Compound & Case & Theory & Remark & ν̃_harm [cm^-1] \\
\hline
α-cristobalite SiO2(101) slab bearing 4.9 NH2 per square nanometer of surface & band of the rock of NH2 bonded to Hf and Si (one mode per cell) at the reacting site after the step N-H* + Hf(NEtMe)4 → N-Hf(NEtMe)3* + HNEtMe, 1.6 nm² cell & PBEsol & such values missed their lab check in r2SCAN+rVV10; one of several forms of this termination; the product may have lower forms; less sure, as it couples to atoms that were held & 491 \\